Computed values

[r2SCAN+rVV10] Ba3Ag2P4 [C2/m]: interband ε_2 at 0.5 eV = 27, interband ε_2 at 0.75 eV = 14, interband ε_2 at 1 eV = 7.1, interband ε_2 at 1.25 eV = 6.9, interband ε_2 at 1.5 eV = 7.4, interband ε_2 at 2 eV = 7.4
[r2SCAN+U] BaFeAtO6 [P312]: net magnetic moment μ = 0.00 μB/atom